formula; space group; case; method; remark; top optical phonon [cm-1]
tetragonal FePd2Cu intermetallic; P4/mmm, No. 123; +1.5% uniaxial strain along [001], other dimensions held; r²SCAN; without LO-TO splitting; 244